We ran rev-vdW-DF2 on an ordered monolayer of the phosphonic acid C18H39O3P (R-PO(OH)2 → RPO3* + H2, R = octadecyl) on clean Cu(111) single-crystal surface (areal density 5.21 nm⁻², 2-molecule supercell) (remark: includes a rearrangement of the surface) and found that its tail gauche bond count is 0 per cell, its avg. no. of bonds to substrate is 4.5 per molecule and its mean O_ads–Cu_surf bond length is 1.98 angstrom.